Calculated properties

Calculations on TiVO7N (P21/m, #11) with r2SCAN+rVV10 yield a ρ_calc of 2.92 g/cm3, an energy relative to the most stable decomposition products of 39 meV/atom and an E_coh per atom of 5.40 eV/atom.

With r2SCAN+U+rVV10, we obtain for FeCuCs2Cl6 (I4/mmm, #139) a ρ_calc of 3.95 g/cm3 and an energy relative to the most stable decomposition products of 32 meV/atom.

Calculations on Al10Co3Fe7 (P2/m, #10) with DFT-r2SCAN yield a ρ_calc of 5.70 g/cm3 and an energy relative to the most stable decomposition products of 35 meV/atom.

With DFT-r2SCAN, we obtain for AlWNi2 (Fm-3m, #225) a ρ_calc of 10.82 g/cm3, an energy relative to the most stable decomposition products of 249 meV/atom, an E_coh per atom of 5.35 eV/atom and a D(EF) of 0.59 per eV per atom.